{"compound": "α-molybdenum monoboride", "method": "HSE06 hybrid DFT", "density of states within about 0.2 eV of the Fermi level [states/eV per atom]": 0.260}
{"compound": "LiZnPO₄ (lithium zinc phosphate)", "space_group": "I-4", "system": "+1% uniaxial strain along [100]", "method": "DFT (PBEsol)", "lowest optical phonon at the zone centre (negative if imaginary) [cm⁻¹]": 166.1, "mean electronic relative permittivity": 2.747, "long-wavelength refractive index (mean over directions)": 1.657}